Calculated properties

| Formula | Space group | Case | Theory | Remark | Result |
|---|---|---|---|---|---|
| scandium gallium oxide ScGa3O6 | #8 | (001) plane strained biaxially by +3%, remaining dimensions unchanged | PBEsol | doubtful | hole conductivity effective mass (directional harmonic mean) 3.113 m₀ |
| SnGeSc2Sb2S8 | #21 | (001) plane strained biaxially by +4.5%, remaining dimensions unchanged | PBEsol | - | hole conductivity effective mass (directional harmonic mean) 0.115 m₀; strain energy per atom 34.35 meV per atom; mean biaxial stress (tension positive) 5.104 GPa |
| Ga3BAs4 | P-43m | - | PBE | - | hole conductivity effective mass (directional harmonic mean) 0.109 m₀ |
| MgSc2GeO6 | #14 | under 15 GPa pressure | PBEsol | - | hole conductivity effective mass (directional harmonic mean) 1.188 m₀ |
| LiAgS | F-43m | - | PBE | - | hole conductivity effective mass (directional harmonic mean) 0.296 m₀ |
| Li16Ta2As8O | #148 | - | PBEsol | - | hole conductivity effective mass (directional harmonic mean) 0.946 m₀ |
| demicheleite-(Br) (BiSBr) | - | uniaxially strained by +1.2% along [001] | PBE+D3(BJ) | doubtful | hole conductivity effective mass (directional harmonic mean) 0.964 m₀ |
| SrCaTi2O6 | P4/mmm | - | r2SCAN | doubtful | hole conductivity effective mass (directional harmonic mean) 1.156 m₀ |